We ran r2SCAN on DyIrSi3 (space group I4mm) (+1% uniaxial strain along [100]) (remark: doubtful: the cells may be in different spin or electronic states, so their differences needn't come from the stated change) and found that its net spin moment is 0.9 Bohr magnetons per atom.

We ran r2SCAN+rVV10 on paramontroseite vanadium dioxide (+2.4% equibiaxial strain in (010)) and found that its net spin moment is 0.3 Bohr magnetons per atom.

When Fr2MnCl6 (space group Fm-3m, no. 225) is calculated with r2SCAN+SOC, the net spin moment is 0.3 Bohr magnetons per atom.

When rock-salt manganese selenide is calculated with PBEsol (remark: not the ground state), the net spin moment is 2.2 Bohr magnetons per atom.